Calculations on the Mo Σ13(320) GB with interstitial S at site 1 and substitutional S at the large-volume site with PET-MAD (a learned potential) yield a segregation energy per defect of -1.83 eV and an excess volume of 0.788 Å.
Calculations on a Σ11(113) GB in Cu with interstitial S at site 1 with PET-MAD (a learned potential) yield a segregation energy per defect of 0.145 eV, a boundary energy of 0.563 J/m² and an excess volume of 1.61 Å.
Calculations on a Σ11(113) grain boundary in Ir with S in hole 1 with PET-MAD (a learned potential) yield a segregation energy per defect of -0.762 eV, a boundary energy of -0.537 J/m² and an excess volume of 1.14 Å.
With PET-MAD (a learned potential, grain ang: 16, relaxed ang: 12), we obtain for a Σ9(221) copper bicrystal with carbon impurities occupying the boundary's interstitial positions 1 and 3 as well as its large-volume substitutional position a segregation energy per defect of -0.815 eV, a boundary energy of -1.18 J/m² and an excess volume of 1.19 Å.
With PET-MAD (a learned potential), we obtain for a Σ13(510) grain boundary in Cu with a vacancy at the tight site a segregation energy per defect of -0.955 eV, a boundary energy of 1.04 J/m² and an excess volume of 0.303 Å.
With PET-MAD (a learned potential), we obtain for a Σ11(113) grain boundary in Cu with Cl in hole 1 and its tight atom taken out, in a 2-fold cell a segregation energy per defect of -0.601 eV, a boundary energy of 0.336 J/m² and an excess volume of 1.03 Å.
With PET-MAD (a learned potential), we obtain for a (10-13) grain boundary in Ru, second form, with C in hole 1 and C for its tight atom a segregation energy per defect of -0.534 eV and an excess volume of 0.586 Å.
Calculations on a Σ9(114) boundary in molybdenum with one boron atom in each of interstices 1 and 2 with PET-MAD (a learned potential) yield a segregation energy per defect of -2.38 eV, a boundary energy of -1.77 J/m² and an excess volume of 0.663 Å.
Calculations on a Σ5(310) grain boundary in W with Cl in hole 1 and S for its roomy atom, in a 2-fold cell with PET-MAD (a learned potential) yield a segregation energy per defect of -2.38 eV and an excess volume of 1.16 Å.
With PET-MAD (a learned potential), we obtain for the Rh Σ5(310) grain boundary with Cl at interstitial site 1 a segregation energy per defect of -1.08 eV and an excess volume of 0.988 Å.
Calculations on a Σ17(530) grain boundary in Mo with O in hole 2 with PET-MAD (a learned potential) yield a segregation energy per defect of -2.24 eV, a boundary energy of 0.543 J/m² and an excess volume of 0.347 Å.
Calculations on a Ru (20-23) grain boundary with interstitial S at site 3 and substitutional C at the loose site with PET-MAD (a learned potential) yield a segregation energy per defect of -0.477 eV, a boundary energy of 1.02 J/m² and an excess volume of 0.911 Å.
Calculations on the Ru (11-21) grain boundary with S at interstitial site 1 with PET-MAD (a learned potential) yield a segregation energy per defect of -0.0790 eV, a boundary energy of 0.62 J/m² and an excess volume of 0.701 Å.
With r2SCAN (relaxing), we obtain for a Σ3(111) grain boundary in Co with substitutional C at the tight site (4-fold supercell) a segregation energy per defect of 1.05 eV, a boundary energy of 0.94 J/m² and an excess volume of 0.512 Å.
Calculations on a Σ5 twist (100) grain boundary in Mo, second form, with its roomy atom taken out, in a 2-fold cell with PET-MAD (a learned potential) yield a segregation energy per defect of -0.227 eV, a boundary energy of 2.69 J/m² and an excess volume of 0.469 Å.
With PET-MAD (a learned potential), we obtain for the Cu Σ9(221) GB + O (interstitial, site 3) a segregation energy per defect of -0.841 eV and an excess volume of 0.436 Å.